{"formula": "dipotassium monosulfide (K2S)", "sg": "Fm-3m", "case": "+3% uniaxial deformation along [111], cell otherwise fixed", "xc": "HSE06@PBE", "calculated band gap [eV]": 3.26}